Calculated properties

compound	symmetry	functional	result
Sc₄C₂S	R-3m	r2SCAN	calculated density 3.40 g/cm³; E_compound − E_competing phases 9 meV atom⁻¹; cohesive energy per atom 6.04 eV per atom; density of states at the Fermi energy 0.23 per eV per atom
Ni₃RuSi₂	Pmc2₁	r2SCAN	calculated density 8.07 g/cm³; E_compound − E_competing phases -10 meV atom⁻¹; cohesive energy per atom 5.47 eV per atom; density of states at the Fermi energy 0.35 per eV per atom
ZrRhGe	Pnma	r2SCAN	calculated density 8.84 g/cm³; E_compound − E_competing phases -91 meV atom⁻¹; cohesive energy per atom 6.01 eV per atom; density of states at the Fermi energy 0.62 per eV per atom
CaSc₂Te₄	Pnma	r2SCAN	calculated density 5.05 g/cm³; E_compound − E_competing phases 30 meV atom⁻¹; cohesive energy per atom 4.30 eV per atom